FeSeO (P21/c, no. 14)
functional: PET-OMat-S (machine-learned potential)
lowest optical phonon frequency at Γ (imaginary shown as negative): 54.45 cm-1

strontium platinum boride (SrPt3B) (P4mm, no. 99)
functional: PET-OMat-S (machine-learned potential)
lowest optical phonon frequency at Γ (imaginary shown as negative): 84.20 cm-1